Relaxed structures from a DFT study of the reaction AsH2C(CH3)3(g) + CH3* → AsHC(CH3)3* + CH4(g) (exchange with a surface group; the molecule's H atom bonds to the surface group's C atom, and the rest of the molecule stays on the surface) at a surface In atom on otherwise clean InP(110)

They can include metastable forms and reference structures, such as a clean host or a free molecule. Learned potentials proposed many of the starting structures, and made any amorphous part.

A slab (AsC5H27In30P30), relaxed in r2SCAN+rVV10 with the first 24 atoms held:
93
Lattice="12.4857 0 0 0 11.7716 0 0 0 27.5" pbc="T T F"
H 0 1.01 6
H 4.162 1.01 6
H 8.324 1.01 6
H 0 6.896 6
H 4.162 6.896 6
H 8.324 6.896 6
H 2.081 3.589 6.261
H 6.243 3.589 6.261
H 10.405 3.589 6.261
H 2.081 9.475 6.261
H 6.243 9.475 6.261
H 10.405 9.475 6.261
In 0 0 7.429
In 4.162 0 7.429
In 8.324 0 7.429
P 2.081 4.414 7.429
P 6.243 4.414 7.429
P 10.405 4.414 7.429
In 0 5.886 7.429
In 4.162 5.886 7.429
In 8.324 5.886 7.429
P 2.081 10.3 7.429
P 6.243 10.3 7.429
P 10.405 10.3 7.429
P 0 1.39 9.533
P 4.165 1.387 9.536
P 8.322 1.395 9.526
In 2.084 2.86 9.466
In 6.242 2.87 9.481
In 10.404 2.867 9.479
P 0.001 7.277 9.532
P 4.162 7.266 9.544
P 8.323 7.275 9.537
In 2.088 8.745 9.478
In 6.237 8.745 9.475
In 10.404 8.747 9.474
P 2.086 4.33 11.554
P 6.244 4.312 11.589
P 10.4 4.312 11.59
In 4.178 5.803 11.624
In 8.32 5.798 11.595
In 12.477 5.791 11.583
P 2.085 10.178 11.601
P 6.25 10.179 11.594
P 10.395 10.192 11.585
In 0.002 11.657 11.567
In 4.169 11.659 11.576
In 8.317 11.68 11.57
P 0 1.403 13.639
P 8.303 1.423 13.63
In 2.095 2.844 13.627
P 0 7.286 13.648
P 4.174 1.388 13.66
In 10.403 2.874 13.729
P 4.172 7.218 13.725
P 8.321 7.256 13.706
In 2.12 8.722 13.746
In 6.218 8.726 13.736
In 10.398 8.745 13.722
In 6.216 2.924 13.761
In 0.003 11.28 15.278
In 4.179 11.266 15.315
In 8.303 11.309 15.275
In 8.296 5.334 15.358
In 12.328 5.613 15.528
P 2.125 4.451 15.616
In 4.373 5.832 15.894
P 10.391 10.073 15.932
P 6.239 4.102 15.999
P 10.391 4.092 15.972
P 6.259 10.034 15.962
P 2.078 10.053 15.96
H 1.989 3.553 16.706
H 3.46 7.828 17.549
H 12.439 8.69 17.635
C 4.216 7.054 17.685
As 12.438 7.2 17.817
H 9.51 6.39 17.869
H 5.177 7.534 17.868
H 9.589 8.136 18.186
H 3.958 6.422 18.536
H 1.228 7.072 18.611
C 9.702 7.147 18.635
H 11.073 4.786 18.989
C 11.082 6.949 19.255
H 8.939 7.031 19.411
C 11.244 5.524 19.776
H 11.231 8.994 19.98
H 12.235 5.358 20.204
C 11.335 7.974 20.353
H 10.507 5.346 20.564
H 12.329 7.864 20.791
H 10.599 7.832 21.151

A slab (AsC5H27In30P30), relaxed in r2SCAN+rVV10 with the first 24 atoms held:
93
Lattice="12.4857 0 0 0 11.7716 0 0 0 27.5" pbc="T T F"
H 0 1.01 6
H 4.162 1.01 6
H 8.324 1.01 6
H 0 6.896 6
H 4.162 6.896 6
H 8.324 6.896 6
H 2.081 3.589 6.261
H 6.243 3.589 6.261
H 10.405 3.589 6.261
H 2.081 9.475 6.261
H 6.243 9.475 6.261
H 10.405 9.475 6.261
In 0 0 7.429
In 4.162 0 7.429
In 8.324 0 7.429
P 2.081 4.414 7.429
P 6.243 4.414 7.429
P 10.405 4.414 7.429
In 0 5.886 7.429
In 4.162 5.886 7.429
In 8.324 5.886 7.429
P 2.081 10.3 7.429
P 6.243 10.3 7.429
P 10.405 10.3 7.429
P 0 1.391 9.532
P 4.164 1.387 9.536
P 8.321 1.395 9.526
In 2.084 2.861 9.467
In 6.241 2.87 9.482
In 10.403 2.866 9.479
P 0 7.278 9.531
P 4.162 7.264 9.545
P 8.321 7.275 9.536
In 2.088 8.745 9.478
In 6.235 8.745 9.475
In 10.403 8.747 9.474
P 2.086 4.329 11.557
P 6.243 4.311 11.592
P 10.4 4.309 11.59
In 4.177 5.803 11.627
In 8.32 5.797 11.593
In 12.476 5.789 11.58
P 2.085 10.177 11.601
P 6.247 10.18 11.592
P 10.393 10.195 11.583
In 0.002 11.657 11.566
In 4.167 11.662 11.578
In 8.313 11.681 11.571
P -0.001 1.403 13.637
P 8.296 1.418 13.634
In 2.093 2.845 13.633
P 12.484 7.287 13.643
P 4.172 1.39 13.663
In 10.398 2.867 13.729
P 4.171 7.218 13.729
P 8.32 7.258 13.701
In 2.12 8.722 13.746
In 6.218 8.726 13.731
In 10.397 8.747 13.718
In 6.213 2.927 13.767
In 0.006 11.282 15.275
In 4.183 11.265 15.314
In 8.301 11.304 15.281
In 8.294 5.339 15.355
In 12.318 5.609 15.516
P 2.119 4.458 15.618
In 4.368 5.838 15.903
P 10.395 10.073 15.93
P 6.237 4.112 16.004
P 10.385 4.088 15.966
P 6.259 10.024 15.964
P 2.08 10.055 15.958
H 1.979 3.569 16.715
H 3.439 7.826 17.56
H 12.474 8.698 17.569
C 4.17 7.031 17.711
As 12.399 7.216 17.793
H 9.495 6.24 17.886
H 5.133 7.482 17.952
H 9.486 8.019 17.954
H 3.856 6.387 18.534
C 9.631 7.107 18.538
H 1.157 7.062 18.63
H 11.147 4.891 19.203
C 11.001 7.066 19.207
H 8.853 7.068 19.308
H 10.991 9.188 19.669
C 11.221 5.726 19.903
C 11.164 8.235 20.171
H 12.192 5.682 20.401
H 12.157 8.254 20.624
H 10.446 5.587 20.664
H 10.428 8.141 20.977

A slab (AsC5H27In30P30), relaxed in r2SCAN+rVV10 with the first 24 atoms held:
93
Lattice="12.4857 0 0 0 11.7716 0 0 0 27.5" pbc="T T F"
H 0 1.01 6
H 4.162 1.01 6
H 8.324 1.01 6
H 0 6.896 6
H 4.162 6.896 6
H 8.324 6.896 6
H 2.081 3.589 6.261
H 6.243 3.589 6.261
H 10.405 3.589 6.261
H 2.081 9.475 6.261
H 6.243 9.475 6.261
H 10.405 9.475 6.261
In 0 0 7.429
In 4.162 0 7.429
In 8.324 0 7.429
P 2.081 4.414 7.429
P 6.243 4.414 7.429
P 10.405 4.414 7.429
In 0 5.886 7.429
In 4.162 5.886 7.429
In 8.324 5.886 7.429
P 2.081 10.3 7.429
P 6.243 10.3 7.429
P 10.405 10.3 7.429
P 0.002 1.388 9.534
P 4.164 1.386 9.536
P 8.322 1.397 9.526
In 2.084 2.859 9.463
In 6.24 2.87 9.482
In 10.406 2.865 9.48
P 0 7.288 9.525
P 4.164 7.264 9.546
P 8.322 7.267 9.538
In 2.094 8.749 9.48
In 6.241 8.742 9.473
In 10.394 8.749 9.476
P 2.087 4.331 11.551
P 6.243 4.305 11.594
P 10.403 4.308 11.594
In 4.183 5.801 11.627
In 8.319 5.789 11.6
In 12.476 5.793 11.561
P 2.086 10.177 11.606
P 6.251 10.182 11.588
P 10.393 10.198 11.585
In 0.002 11.659 11.574
In 4.171 11.66 11.577
In 8.315 11.688 11.573
P 8.287 1.426 13.643
P 12.475 1.402 13.648
In 2.103 2.815 13.604
P 12.482 7.313 13.634
P 4.191 1.386 13.661
In 10.378 2.872 13.739
P 4.182 7.209 13.734
P 8.318 7.239 13.689
In 6.232 8.72 13.72
In 10.365 8.749 13.72
In 6.219 2.959 13.792
In 2.143 8.722 13.753
In 12.322 5.45 15.282
In 0.016 11.269 15.28
In 4.16 11.261 15.312
In 8.317 11.306 15.282
P 2.137 4.441 15.599
In 8.295 5.513 15.571
In 4.393 5.838 15.921
P 6.256 10.039 15.942
P 10.404 10.063 15.936
P 6.252 4.118 16.017
P 10.383 4.106 15.987
P 2.076 10.031 15.973
H 1.924 3.537 16.671
C 4.051 7.056 17.689
H 3.012 7.384 17.707
H 4.692 7.939 17.661
H 8.449 8.685 17.655
As 8.248 7.204 17.809
H 11.113 6.261 18.061
H 6.914 7.229 18.509
H 11.072 7.988 18.468
H 4.267 6.471 18.584
C 10.885 6.982 18.85
H 9.39 4.668 18.964
C 9.451 6.813 19.344
H 11.577 6.796 19.678
C 9.185 5.374 19.772
H 8.152 5.233 20.099
H 9.324 8.825 20.168
C 9.15 7.791 20.473
H 9.839 5.119 20.612
H 8.119 7.703 20.821
H 9.809 7.576 21.32

A slab (AsC4H23In30P30), relaxed in r2SCAN+rVV10 with the first 24 atoms held:
88
Lattice="12.4857 0 0 0 11.7716 0 0 0 27.5" pbc="T T F"
H 0 1.01 6
H 4.162 1.01 6
H 8.324 1.01 6
H 0 6.896 6
H 4.162 6.896 6
H 8.324 6.896 6
H 2.081 3.589 6.261
H 6.243 3.589 6.261
H 10.405 3.589 6.261
H 2.081 9.475 6.261
H 6.243 9.475 6.261
H 10.405 9.475 6.261
In 0 0 7.429
In 4.162 0 7.429
In 8.324 0 7.429
P 2.081 4.414 7.429
P 6.243 4.414 7.429
P 10.405 4.414 7.429
In 0 5.886 7.429
In 4.162 5.886 7.429
In 8.324 5.886 7.429
P 2.081 10.3 7.429
P 6.243 10.3 7.429
P 10.405 10.3 7.429
P -0.001 1.386 9.534
P 4.162 1.384 9.538
P 8.325 1.397 9.528
In 2.08 2.857 9.46
In 6.241 2.866 9.482
In 10.408 2.869 9.481
P 4.163 7.288 9.525
P 8.326 7.272 9.536
In 2.069 8.75 9.482
In 10.411 8.742 9.471
In 6.252 8.751 9.475
P 0 7.262 9.55
P 2.08 4.33 11.543
P 6.242 4.309 11.598
P 10.403 4.311 11.588
In 4.17 5.798 11.564
In 8.326 5.795 11.594
In 12.47 5.8 11.635
P 2.077 10.173 11.611
P 6.26 10.191 11.586
P 10.395 10.182 11.582
In 4.165 11.649 11.576
In 8.332 11.689 11.577
In 12.478 11.656 11.573
P 8.357 1.423 13.65
P 12.468 1.393 13.646
In 2.082 2.804 13.586
P 4.16 7.312 13.638
P 4.179 1.374 13.659
In 6.256 2.857 13.736
P 12.468 7.216 13.743
P 8.33 7.26 13.695
In 10.428 8.736 13.722
In 6.264 8.758 13.734
In 10.436 2.942 13.769
In 2.021 8.734 13.775
In 4.325 5.46 15.301
In 4.159 11.248 15.317
In 8.316 11.296 15.29
In 12.484 11.279 15.308
In 8.352 5.367 15.371
P 2.038 4.418 15.567
In 12.284 5.842 15.924
P 10.394 10.051 15.927
P 6.266 4.106 16.001
P 10.403 4.122 16.009
P 2.069 10.042 15.989
P 6.254 10.032 15.963
H 2.233 3.527 16.653
H 10.171 7.539 17.708
As 0.747 6.786 18.181
H 11.762 9.425 18.396
H 0.634 5.334 18.649
H 10.186 5.996 18.595
C 10.306 7.078 18.691
C 11.661 7.439 19.287
H 9.504 7.452 19.34
C 11.82 8.954 19.379
H 0.289 9.227 19.835
H 11.016 9.374 19.995
H 11.653 5.736 20.643
C 11.807 6.815 20.672
H 0.308 7.01 21.101
H 11.06 7.247 21.348
